First-principles data

Our DFT code (r2SCAN) gives Ga-doped Ge (10^20.63 cm⁻³) grown at 900 °C a log10 of the free hole concentration p in cm⁻³ of 20.63 and a log₁₀ solid solubility (cm⁻³) of 20.94.
VASP (PBEsol with hybrid band edges) gives Ga-doped Si (10^20.22 cm⁻³) grown at 900 °C a log10 of the free hole concentration p in cm⁻³ of 20.21, a log₁₀ solid solubility (cm⁻³) of 19.47 and a chemical-potential supersaturation of 0.363 eV.
Our DFT code (r2SCAN) predicts that WSe2 containing 10^20.7 Nb atoms/cm³, grown at 1100 °C and anion richness 0.8 (0 = anion-poor, 1 = anion-rich) has a log10 of the free hole concentration p in cm⁻³ of 20.70, an acceptor energy level of 0.0823 eV, a log₁₀ solid solubility (cm⁻³) of 21.03 and a chemical-potential supersaturation of -0.224 eV.
HSE (33% exact exchange) defect energies in mass action gives GaSb containing 10^20.7 Be atoms/cm³, grown at 700 °C and anion richness 0.85 (0 = anion-poor, 1 = anion-rich) a log10 of the free hole concentration p in cm⁻³ of 20.57, a log₁₀ solid solubility (cm⁻³) of 20.25 and a chemical-potential supersaturation of 0.253 eV.
HSE (33% exact exchange) defect energies in mass action predicts that a crystal of SnS with sodium doping of 10^19 per cm³, thermally annealed at 275 °C following 500 °C growth at anion share 1 under hydrogen at 10^−2.5 bar (remark: hydrogen from H2 or its compound with the anion, whichever gives it the lower chemical potential) has a log10 of the free hole concentration p in cm⁻³ of 19.25, a log10(compensating charge concentration [cm^-3]) of 14.06, a log₁₀ solid solubility (cm⁻³) of 19.77 and a chemical-potential supersaturation of -0.213 eV.
Our DFT code (r2SCAN) predicts that Al-doped 4H-SiC (10^18.3 cm⁻³) grown at 1350 °C with an anion share of 1 has a log10 of the free hole concentration p in cm⁻³ of 17.67 and a chemical-potential supersaturation of -0.840 eV.
VASP (PBEsol) predicts that a crystal of InP with cadmium doping of 10^17.05 per cm³, thermally annealed at 600 °C following 800 °C growth at anion share 0.7 under hydrogen at 10^−4 bar has a log10 of the free hole concentration p in cm⁻³ of 17.03, an acceptor energy level of 0.0348 eV, a log10(compensating charge concentration [cm^-3]) of 14.62 and a chemical-potential supersaturation of -0.676 eV.
Our DFT code (r2SCAN) predicts that SnSe, doped with 10^18.52 cm⁻³ Na and 10^18.4 cm⁻³ Pb, grown at 400 °C with anion share 1 has a log10 of the free hole concentration p in cm⁻³ of 19.74, an acceptor energy level of 0.00104 eV, a log10(compensating charge concentration [cm^-3]) of 12.27, a log₁₀ solid solubility (cm⁻³) of 20.18 and a chemical-potential supersaturation of -0.317 eV.
Our DFT code (r2SCAN) gives WS2 containing 10^20 Ta atoms/cm³, grown at 900 °C and anion richness 0.8 (0 = anion-poor, 1 = anion-rich) a log10 of the free hole concentration p in cm⁻³ of 20.00, an acceptor energy level of 0.110 eV and a chemical-potential supersaturation of -0.404 eV.
HSE (33% exact exchange) defect energies in mass action gives SnSe, doped with 10^18 cm⁻³ Na, grown at 340 °C with anion share 1 a log10 of the free hole concentration p in cm⁻³ of 18.31 and a chemical-potential supersaturation of -0.195 eV.
VASP (PBEsol with hybrid band edges) gives a crystal of ZnTe with lithium doping of 10^17 per cm³, thermally annealed at 500 °C following 825 °C growth at anion share 1 under hydrogen at 10^−1 bar a log10 of the free hole concentration p in cm⁻³ of 17.42, a log₁₀ solid solubility (cm⁻³) of 20.74 and a chemical-potential supersaturation of -0.840 eV.
VASP (PBEsol with hybrid band edges) predicts that GaAs, doped with 10^16.4 cm⁻³ Zn, grown at 600 °C with anion share 0.2 and 10^−1 bar of hydrogen, annealed at 400 °C has a log10 of the free hole concentration p in cm⁻³ of 16.39, an acceptor energy level of 0.0223 eV, a log₁₀ solid solubility (cm⁻³) of 18.92 and a chemical-potential supersaturation of -0.873 eV.
HSE (33% exact exchange) defect energies in mass action gives ZnTe–CdTe mixed crystal with 5% CdTe and P impurities at a density of 10^19.75 cm⁻³ (growth conditions: 1000 °C, anion share 0.2) a log10 of the free hole concentration p in cm⁻³ of 19.67, a log₁₀ solid solubility (cm⁻³) of 19.68 and a chemical-potential supersaturation of 0.0293 eV.
Our DFT code (r2SCAN) gives CdTe containing 10^20.6 Li atoms/cm³, grown at 1000 °C and anion richness 0.9 (0 = anion-poor, 1 = anion-rich) a log10 of the free hole concentration p in cm⁻³ of 20.14, an acceptor energy level of 0.0498 eV, a log10(compensating charge concentration [cm^-3]) of 19.78, a log₁₀ solid solubility (cm⁻³) of 21.39 and a chemical-potential supersaturation of -0.137 eV.
HSE06 defect energies in mass action gives GaSe containing 10^18 Cd atoms/cm³, grown at 900 °C and anion richness 1 (0 = anion-poor, 1 = anion-rich) a log10 of the free hole concentration p in cm⁻³ of 16.39, a log10(compensating charge concentration [cm^-3]) of 15.69 and a chemical-potential supersaturation of 0.247 eV.
VASP (PBEsol with hybrid band edges) predicts that a crystal of GaSb with zinc doping of 10^20.01 per cm³, thermally annealed at 400 °C following 700 °C growth at anion share 0.7 under hydrogen at 10^−1 bar has a log10 of the free hole concentration p in cm⁻³ of 20.01, an acceptor energy level of 0.0107 eV, a log10(compensating charge concentration [cm^-3]) of 17.05, a log₁₀ solid solubility (cm⁻³) of 20.40 and a chemical-potential supersaturation of -0.233 eV.
HSE06 defect energies in mass action predicts that the 4H polytype of SiC containing 10^19.55 Al dopant atoms/cm³ after growth at 1950 °C in a 10^−1 bar hydrogen ambient with anion share 1 (remark: hydrogen from H2 or its compound with the anion, whichever gives it the lower chemical potential) has a log10 of the free hole concentration p in cm⁻³ of 18.36, a log10(compensating charge concentration [cm^-3]) of 15.66 and a chemical-potential supersaturation of -0.376 eV.
VASP (PBEsol with hybrid band edges) predicts that CuI containing 10^18.5 Li atoms/cm³, grown at 291 °C and anion richness 1 (0 = anion-poor, 1 = anion-rich) has a log10 of the free hole concentration p in cm⁻³ of 19.31, an acceptor energy level of 0.150 eV, a log10(compensating charge concentration [cm^-3]) of 17.3, a log₁₀ solid solubility (cm⁻³) of 21.35 and a chemical-potential supersaturation of -0.319 eV.
VASP (PBEsol with hybrid band edges) gives CuInSe2 containing 10^20.7 Zn atoms/cm³, grown at 850 °C, anion richness 1 (0 = anion-poor, 1 = anion-rich) and copper share 1 a log10 of the free hole concentration p in cm⁻³ of 17.56, an acceptor energy level of 0.0386 eV and a chemical-potential supersaturation of -0.273 eV.
VASP (PBEsol with hybrid band edges) gives BAs containing 10^19 Be atoms/cm³, grown at 900 °C and anion richness 0.5 (0 = anion-poor, 1 = anion-rich) a log10 of the free hole concentration p in cm⁻³ of 19.00, an acceptor energy level of 0.0474 eV, a log₁₀ solid solubility (cm⁻³) of 19.22 and a chemical-potential supersaturation of -0.105 eV.
VASP (PBEsol with hybrid band edges) predicts that CuGaSe2, doped with 10^15 cm⁻³ Zn, grown at 370 °C with anion share 1 and copper share 0.9 has a log10 of the free hole concentration p in cm⁻³ of 16.61, an acceptor energy level of 0.0408 eV, a log10(compensating charge concentration [cm^-3]) of 19.03 and a chemical-potential supersaturation of -0.847 eV.
VASP (PBEsol with hybrid band edges) gives CdTe containing 10^17.6 As atoms/cm³, grown at 500 °C and anion richness 0.1 (0 = anion-poor, 1 = anion-rich) a log10 of the free hole concentration p in cm⁻³ of 16.61, an acceptor energy level of 0.0729 eV, a log₁₀ solid solubility (cm⁻³) of 17.88 and a chemical-potential supersaturation of -0.0665 eV.
VASP (PBEsol with hybrid band edges) predicts that B-doped Si (10^19.45 cm⁻³) grown at 1200 °C has a log10 of the free hole concentration p in cm⁻³ of 19.45, an acceptor energy level of 0.0274 eV and a chemical-potential supersaturation of -0.256 eV.
Our DFT code (r2SCAN) predicts that GaSb–AlSb alloy (40% AlSb) doped with Be to 10^18.2 cm⁻³, grown at 400 °C, anion share 0.6 and a hydrogen partial pressure of 10^−3 bar, with a post-growth anneal at 350 °C has a log10 of the free hole concentration p in cm⁻³ of 18.20, an acceptor energy level of 0.0177 eV and a chemical-potential supersaturation of -0.431 eV.